C4H4As8 (space group P21/c), at a pressure of 12 GPa / r²SCAN / longest distance from H to its first shell of neighbours: 1.083 Å / change in volume: -29.88 %
C3H6NSb (space group C2/c), at a pressure of 2 GPa / r2SCAN+D3(BJ) / longest distance from H to its first shell of neighbours: 1.086 Å / change in volume: -12.27 %
C20H17N3O3 (space group P1), at a pressure of 1 GPa / rVV10 / longest distance from H to its first shell of neighbours: 1.101 Å / change in volume: -5.815 %
C18H8N4O2 (space group C2/m), at a pressure of 4 GPa / r2SCAN+D3(BJ) / longest distance from H to its first shell of neighbours: 1.080 Å / change in volume: -13.39 %